Calculated properties

triclinic CsSb3O4Cl2 (P1)
functional: r2SCANh
magnetic moment: 0.00 μB per atom

orthorhombic RbCoF4 (Cmcm)
functional: r2SCAN+U
magnetic moment: 0.00 μB per atom

CsTi2F9 (Imma)
functional: DFT (r2SCAN)
magnetic moment: 0.00 μB per atom

rhombohedral Ta3C2 (R-3m)
functional: DFT (r2SCAN)
magnetic moment: 0.00 μB per atom

tetragonal TiFe3N (P4/mmm)
functional: DFT-PBE
magnetic moment: 1.38 μB per atom

trigonal Hf2N2Te (P-3m1)
functional: DFT (r2SCAN)
magnetic moment: 0.00 μB per atom

FeTiSiO5 (C2/c)
functional: DFT (r2SCAN)
magnetic moment: 0.00 μB per atom

tetragonal Li2EuSiO4 (I-42m)
functional: DFT-PBE
magnetic moment: 0.88 μB per atom